Simulation summary

formula & symmetry & case & theory & result & experimental value \\
\hline
Ba3Sc2S6 & I4/mmm, no. 139 & - & PBE & lowest optical phonon at the zone centre (negative if imaginary) 43.88 cm⁻¹ & - \\
In4GaP2As3 & R3m, no. 160 & (11-20) in-plane biaxial strain of +1%, no out-of-plane cell relaxation & GFN1-xTB (tight binding) & energy relative to the unstrained cell 2.199 meV/atom; mean in-plane stress, positive in tension 1.311 GPa & - \\
KHgCl3 & Pm-3m, no. 221 & - & LAK & formation energy -1.31 eV per atom & KHgCl3 (phase not stated): formation enthalpy = -671.1 kJ/mol \\
BiInSe3 & - & sheet, +1.5% biaxial strain in its plane & PBEsol & mean distance to the nearest neighbour 2.793 Å; height between the outermost atoms 6.539 Å; shortest distance from Se to its first shell of neighbours 2.678 Å; longest distance from Se to its first shell of neighbours 3.052 Å & - \\
RuOCl2 & - & two-dimensional structure & PBE & lowest optical phonon at the zone centre (negative if imaginary) 130.7 cm⁻¹ & - \\
Sc2InAl2N5 & R3m, no. 160 & - & PBEsol & mean electron effective mass 0.46 electron masses & - \\
cadmium thiogallate (CdGa2S4) & - & - & PET-OMAD-S (machine-learned potential) & bulk modulus 40 GPa & - \\
ordered Si0.5Sn0.5 & F-43m, no. 216 & - & PET-MAD-S 1.6 (machine-learned potential) & transverse speed of sound in a polycrystal 2.483 km/s; elastic Debye temperature 273.8 K & - \\
AgNaBr2 & R-3m, no. 166 & lattice fixed to that of AgNaCl2 & PBEsol & static dielectric constant 7.0 & - \\
Si8C7Ge & Pm, no. 6 & +1.5% uniaxial deformation along [010] & PBEsol & density of states within about 0.4 eV of the Fermi level 0.077 states/eV per atom; energy relative to the unstrained cell 2.672 meV/atom; uniaxial stress, positive in tension 4.965 GPa & - \\
Pt2Co2SiGe3 & Pm & - & r2SCAN & mean distance from the Co site to its 10 nearest neighbours 2.575 Å & - \\
NbP & I41md, no. 109 & +1.5% uniaxial deformation along [001] & PET-MAD-S 1.6 (machine-learned potential) & energy relative to the unstrained cell 1.992 meV/atom; uniaxial stress, positive in tension 2.646 GPa & - \\
rock-salt ZnO & Fm-3m, no. 225 & - & GW (G₀W₀@PBE) & calculated band gap 2.13 eV & ZnO (phase not stated): band gap = 3.44 eV (2 K) \\
cubic spinel Ge3N4 & - & - & PET-OMAD-S (machine-learned potential) & volume 9.9 Å³ per atom & - \\
ordered GeS0.5Se1.5 & C2, no. 5 & - & PBE+D3 & mean electron effective mass 1.06 electron masses & - \\
ordered Hf0.5Ti0.5S2 & P21/m, no. 11 & - & MACE-MPA-0 (machine-learned potential) & volume 19.1 Å³ per atom & - \\